Compound  Space group  Method  Result
Ag₂ZnF₈  #14  r2SCAN meta-GGA  αe 3.49; polaron binding energy E_pol (electron) 129 meV; mean longitudinal optical phonon energy 36 meV
Ni3Sn-type LaAl₃  #194  r2SCAN meta-GGA  centroid of the La-projected phonon DOS 112 cm^-1; centroid of the Al-projected phonon DOS 232 cm^-1